We ran DFT-PBEsol on Ga4PAsSb2 in No. 8 and found that its Hill-averaged shear modulus GH is 38.11 GPa, its Young's modulus E in the Hill approximation is 95.00 GPa, its VRH Poisson's ratio is 0.246, its Vickers hardness predicted by an empirical model is 5.754 GPa and its polycrystalline P-wave velocity is 4.632 km s⁻¹.